DFT results

NaSr3BiO6 (R-3c) by r²SCAN → O c-axis RMS displacement at 298 K 0.089 Å, rms vibrational amplitude of oxygen in a direction perpendicular to c at 298 K 0.098 Å
LaCr(PO4)2 (P-3) by r²SCAN+U → O c-axis RMS displacement at 298 K 0.094 Å, rms vibrational amplitude of oxygen in a direction perpendicular to c at 298 K 0.093 Å
botallackite (copper oxychloride) by r²SCAN+rVV10 → rms displacement u_rms of H along [100] at T = 298 K 0.186 Å, square root of the b-axis mean-square displacement of H at 298 K 0.177 Å, H c-axis RMS displacement at 298 K 0.129 Å, rms displacement u_rms of Cl along [100] at T = 298 K 0.152 Å, square root of the b-axis mean-square displacement of Cl at 298 K 0.129 Å, Cl c-axis RMS displacement at 298 K 0.107 Å
lanthanum dititanate (P21) by r²SCAN → rms displacement u_rms of La along [100] at T = 298 K 0.065 Å, square root of the b-axis mean-square displacement of La at 298 K 0.083 Å, La c-axis RMS displacement at 298 K 0.092 Å, rms displacement u_rms of Ti along [100] at T = 298 K 0.072 Å, square root of the b-axis mean-square displacement of Ti at 298 K 0.064 Å, Ti c-axis RMS displacement at 298 K 0.066 Å
Ca2Mg2As2O (I4/mmm) by r²SCAN → O c-axis RMS displacement at 298 K 0.087 Å, rms vibrational amplitude of oxygen in a direction perpendicular to c at 298 K 0.075 Å
La2HfO5 (C2/c) by r²SCAN → rms displacement u_rms of La along [100] at T = 298 K 0.078 Å, square root of the b-axis mean-square displacement of La at 298 K 0.073 Å, La c-axis RMS displacement at 298 K 0.068 Å, rms displacement u_rms of Hf along [100] at T = 298 K 0.063 Å, square root of the b-axis mean-square displacement of Hf at 298 K 0.060 Å, Hf c-axis RMS displacement at 298 K 0.060 Å
Ba2SnS3F2 (Pnma) by r²SCAN → rms displacement u_rms of Ba along [100] at T = 298 K 0.094 Å, square root of the b-axis mean-square displacement of Ba at 298 K 0.101 Å, Ba c-axis RMS displacement at 298 K 0.097 Å, rms displacement u_rms of Sn along [100] at T = 298 K 0.100 Å, square root of the b-axis mean-square displacement of Sn at 298 K 0.090 Å, Sn c-axis RMS displacement at 298 K 0.109 Å
lithium triniobate (P21/c) by r²SCAN → rms displacement u_rms of O along [100] at T = 298 K 0.082 Å, square root of the b-axis mean-square displacement of O at 298 K 0.080 Å, O c-axis RMS displacement at 298 K 0.082 Å
KY2CuS4 (Cmcm) by r²SCAN → rms displacement u_rms of K along [100] at T = 298 K 0.112 Å, square root of the b-axis mean-square displacement of K at 298 K 0.113 Å, K c-axis RMS displacement at 298 K 0.160 Å, rms displacement u_rms of Y along [100] at T = 298 K 0.078 Å, square root of the b-axis mean-square displacement of Y at 298 K 0.088 Å, Y c-axis RMS displacement at 298 K 0.086 Å
orthorhombic dysprosium aluminate by r²SCAN → rms displacement u_rms of O along [100] at T = 298 K 0.066 Å, square root of the b-axis mean-square displacement of O at 298 K 0.065 Å, O c-axis RMS displacement at 298 K 0.066 Å
CdUO4 (Cmmm) by r²SCAN → rms displacement u_rms of O along [100] at T = 298 K 0.099 Å, square root of the b-axis mean-square displacement of O at 298 K 0.115 Å, O c-axis RMS displacement at 298 K 0.090 Å
ordered Ba0.5Ca0.5HPO4 (P21/c) by r²SCAN → rms displacement u_rms of H along [100] at T = 298 K 0.153 Å, square root of the b-axis mean-square displacement of H at 298 K 0.123 Å, H c-axis RMS displacement at 298 K 0.148 Å, rms displacement u_rms of P along [100] at T = 298 K 0.081 Å, square root of the b-axis mean-square displacement of P at 298 K 0.078 Å, P c-axis RMS displacement at 298 K 0.082 Å
Ag2ZnSiO4 (I-4) by r²SCAN → Ag c-axis RMS displacement at 298 K 0.200 Å, rms vibrational amplitude of silver in a direction perpendicular to c at 298 K 0.138 Å, Zn c-axis RMS displacement at 298 K 0.110 Å, rms vibrational amplitude of zinc in a direction perpendicular to c at 298 K 0.109 Å, Si c-axis RMS displacement at 298 K 0.098 Å, rms vibrational amplitude of silicon in a direction perpendicular to c at 298 K 0.092 Å
Hg3ZrSe2Cl6 (P21/c) by r²SCAN+rVV10 → rms displacement u_rms of Se along [100] at T = 298 K 0.150 Å, square root of the b-axis mean-square displacement of Se at 298 K 0.144 Å, Se c-axis RMS displacement at 298 K 0.145 Å, rms displacement u_rms of Cl along [100] at T = 298 K 0.166 Å, square root of the b-axis mean-square displacement of Cl at 298 K 0.177 Å, Cl c-axis RMS displacement at 298 K 0.166 Å
K4Na2SbAs (P-6m2) by r²SCAN+rVV10 → K c-axis RMS displacement at 298 K 0.154 Å, rms vibrational amplitude of potassium in a direction perpendicular to c at 298 K 0.179 Å, Na c-axis RMS displacement at 298 K 0.204 Å, rms vibrational amplitude of sodium in a direction perpendicular to c at 298 K 0.153 Å, Sb c-axis RMS displacement at 298 K 0.136 Å, rms vibrational amplitude of antimony in a direction perpendicular to c at 298 K 0.119 Å
Sb4Te3 (R-3m) by r²SCAN+rVV10 → Sb c-axis RMS displacement at 298 K 0.141 Å, rms vibrational amplitude of antimony in a direction perpendicular to c at 298 K 0.108 Å, Te c-axis RMS displacement at 298 K 0.119 Å, rms vibrational amplitude of tellurium in a direction perpendicular to c at 298 K 0.100 Å
LaTiSbO6 (P312) by r²SCAN → La c-axis RMS displacement at 298 K 0.068 Å, rms vibrational amplitude of lanthanum in a direction perpendicular to c at 298 K 0.095 Å, Ti c-axis RMS displacement at 298 K 0.092 Å, rms vibrational amplitude of titanium in a direction perpendicular to c at 298 K 0.068 Å, Sb c-axis RMS displacement at 298 K 0.074 Å, rms vibrational amplitude of antimony in a direction perpendicular to c at 298 K 0.063 Å
CrSn(PO4)2 (P21/m) by r²SCAN+U → rms displacement u_rms of P along [100] at T = 298 K 0.081 Å, square root of the b-axis mean-square displacement of P at 298 K 0.074 Å, P c-axis RMS displacement at 298 K 0.070 Å, rms displacement u_rms of O along [100] at T = 298 K 0.095 Å, square root of the b-axis mean-square displacement of O at 298 K 0.099 Å, O c-axis RMS displacement at 298 K 0.094 Å
TbFeO3 (Pnma) by r²SCAN+U → rms displacement u_rms of O along [100] at T = 298 K 0.073 Å, square root of the b-axis mean-square displacement of O at 298 K 0.077 Å, O c-axis RMS displacement at 298 K 0.075 Å
Ag2FeInO4 (P-3m1) by r²SCAN+U → O c-axis RMS displacement at 298 K 0.078 Å, rms vibrational amplitude of oxygen in a direction perpendicular to c at 298 K 0.084 Å
Y2Mo2O7 (I41/a) by r²SCAN+U → Y c-axis RMS displacement at 298 K 0.083 Å, rms vibrational amplitude of yttrium in a direction perpendicular to c at 298 K 0.082 Å, Mo c-axis RMS displacement at 298 K 0.054 Å, rms vibrational amplitude of molybdenum in a direction perpendicular to c at 298 K 0.055 Å, O c-axis RMS displacement at 298 K 0.079 Å, rms vibrational amplitude of oxygen in a direction perpendicular to c at 298 K 0.079 Å
C12H24INaO6 (R-3) by r²SCAN+rVV10 → Na c-axis RMS displacement at 298 K 0.129 Å, rms vibrational amplitude of sodium in a direction perpendicular to c at 298 K 0.127 Å, H c-axis RMS displacement at 298 K 0.220 Å, rms vibrational amplitude of hydrogen in a direction perpendicular to c at 298 K 0.226 Å, C c-axis RMS displacement at 298 K 0.163 Å, rms vibrational amplitude of carbon in a direction perpendicular to c at 298 K 0.169 Å
BaSrMgBi2 (Cmc21) by r²SCAN+rVV10 → rms displacement u_rms of Ba along [100] at T = 298 K 0.116 Å, square root of the b-axis mean-square displacement of Ba at 298 K 0.112 Å, Ba c-axis RMS displacement at 298 K 0.170 Å, rms displacement u_rms of Sr along [100] at T = 298 K 0.107 Å, square root of the b-axis mean-square displacement of Sr at 298 K 0.133 Å, Sr c-axis RMS displacement at 298 K 0.104 Å
TbNiIn2 (Cmcm) by r²SCAN → rms displacement u_rms of Tb along [100] at T = 298 K 0.089 Å, square root of the b-axis mean-square displacement of Tb at 298 K 0.088 Å, Tb c-axis RMS displacement at 298 K 0.089 Å, rms displacement u_rms of Ni along [100] at T = 298 K 0.084 Å, square root of the b-axis mean-square displacement of Ni at 298 K 0.099 Å, Ni c-axis RMS displacement at 298 K 0.087 Å
La2Al2GeS8 (Cmc21) by r²SCAN → rms displacement u_rms of La along [100] at T = 298 K 0.093 Å, square root of the b-axis mean-square displacement of La at 298 K 0.103 Å, La c-axis RMS displacement at 298 K 0.105 Å, rms displacement u_rms of Al along [100] at T = 298 K 0.091 Å, square root of the b-axis mean-square displacement of Al at 298 K 0.089 Å, Al c-axis RMS displacement at 298 K 0.101 Å
MgMnO(PO4) (Cc) by r²SCAN+U → rms displacement u_rms of P along [100] at T = 298 K 0.068 Å, square root of the b-axis mean-square displacement of P at 298 K 0.065 Å, P c-axis RMS displacement at 298 K 0.070 Å, rms displacement u_rms of O along [100] at T = 298 K 0.089 Å, square root of the b-axis mean-square displacement of O at 298 K 0.086 Å, O c-axis RMS displacement at 298 K 0.092 Å
La4MgSi3O13 (P63) by r²SCAN → La c-axis RMS displacement at 298 K 0.068 Å, rms vibrational amplitude of lanthanum in a direction perpendicular to c at 298 K 0.073 Å, Mg c-axis RMS displacement at 298 K 0.080 Å, rms vibrational amplitude of magnesium in a direction perpendicular to c at 298 K 0.093 Å, Si c-axis RMS displacement at 298 K 0.070 Å, rms vibrational amplitude of silicon in a direction perpendicular to c at 298 K 0.066 Å
La3CuGeSe7 (P63) by r²SCAN+rVV10 → Se c-axis RMS displacement at 298 K 0.097 Å, rms vibrational amplitude of selenium in a direction perpendicular to c at 298 K 0.094 Å
SrV4O10 (P-1) by r²SCAN+U → rms displacement u_rms of O along [100] at T = 298 K 0.089 Å, square root of the b-axis mean-square displacement of O at 298 K 0.091 Å, O c-axis RMS displacement at 298 K 0.097 Å
francisite-type BiCu3O2(SeO3)2I by r²SCAN+rVV10 → rms displacement u_rms of Bi along [100] at T = 298 K 0.086 Å, square root of the b-axis mean-square displacement of Bi at 298 K 0.084 Å, Bi c-axis RMS displacement at 298 K 0.090 Å, rms displacement u_rms of Cu along [100] at T = 298 K 0.107 Å, square root of the b-axis mean-square displacement of Cu at 298 K 0.100 Å, Cu c-axis RMS displacement at 298 K 0.098 Å
CuMnSbS4 (Imma) by r²SCAN → rms displacement u_rms of Sb along [100] at T = 298 K 0.100 Å, square root of the b-axis mean-square displacement of Sb at 298 K 0.085 Å, Sb c-axis RMS displacement at 298 K 0.095 Å, rms displacement u_rms of S along [100] at T = 298 K 0.098 Å, square root of the b-axis mean-square displacement of S at 298 K 0.097 Å, S c-axis RMS displacement at 298 K 0.100 Å
strontium hafnate (R-3) by r²SCAN → Sr c-axis RMS displacement at 298 K 0.083 Å, rms vibrational amplitude of strontium in a direction perpendicular to c at 298 K 0.090 Å, Hf c-axis RMS displacement at 298 K 0.071 Å, rms vibrational amplitude of hafnium in a direction perpendicular to c at 298 K 0.062 Å, O c-axis RMS displacement at 298 K 0.087 Å, rms vibrational amplitude of oxygen in a direction perpendicular to c at 298 K 0.089 Å